Calculated properties

Ti4CrWGa4 [P4/m]; DFT-PBEsol; magnetization M 0.2 μB/atom
SrNiRuGe2 [I-4m2]; TM; DOS near EF (about ±0.4 eV) 0.436 states/eV per atom